Formula, Symmetry, Method, Refractive index at long wavelengths, Electronic permittivity, Refractive index at 589 nm, Birefringence at long wavelengths, Birefringence at 589 nm, Abbe number
Li₂PoO₃, "Cmme, #67", r2SCAN+rVV10 shifted to the HSE06 gap, 1.89, 3.59, 1.95, 0.263, 0.304, 23